Simulation summary

| Compound | System | Theory | Mean Sn–O bond length to the ligand's phenol group [angstrom] | Mean Sn–OH bond distance [angstrom] | Count of donated hydrogen bonds to outer-sphere water | Number of H-bonds accepted by the solute from the outer waters |
|---|---|---|---|---|---|---|
| aqueous [Sn(C6H4O2)(OH)4]²⁻ | octahedral, singlet, ligand bound by 2 phenolic O; ligand, in any protonation state: catecholate | B3LYP-D4/C-PCM with 12 explicit outer waters | 2.120 | 2.075 | 3 | 10 |